[DFT-HSE06] SnIn₂O₅ (space group Cmcm), (001) facet, 10.5 Å thick film: surface energy γ = 1.12 J/m²
[r2SCAN+D3(BJ)-ATM] Ba₂CN₂Br₂ (space group C2/m), Se_Br, 1 out of 8: total magnetization of the cell = 1 μ_B, maximum spin magnetic moment on a single atom = 0.746 μ_B